First-principles data

Within r²SCAN+rVV10, I4/mcm Ir3Si(001) on Ibam Ba2ZnBi2(010) is found to have a shortest distance across of 2.78 Å and an interface dipole of 2.59 eV.
Within r²SCAN+rVV10, Pm-3m NdZn(110) on Cm AlGa3N4(010) [wurtzite (11-20)] is found to have a shortest distance across of 2.08 Å and an interface dipole of -0.83 eV.
Within r²SCAN+rVV10, Pt<sub>5</sub>Se<sub>4</sub>(001) [P2<sub>1</sub>/c] deposited on MgGeAs<sub>2</sub>(110) [I-42d] is found to have a shortest distance across of 2.41 Å and an interface dipole of 0.69 eV.
Cmcm NiB(010) on P-6m2 InSe(0001) was studied in r²SCAN+rVV10, where its shortest distance across equals 2.54 Å and its interface dipole equals 0.57 eV.